Task: estimate the r2SCAN result for tetragonal MgB2O4 (I-4).
Answer: volume 8.3 Å³/atom

Q: What does r2SCAN give for rhombohedral Sr2CmTaO6 (R3)?
A: The volume is 14.8 Å³/atom.

Task: estimate the PBE result for cubic FeIr (Pm-3m).
Answer: volume 13.5 Å³/atom

Q: What does r2SCAN give for orthorhombic UNiSi (Pnma) (without spin polarization)?
A: The volume is 16.1 Å³/atom.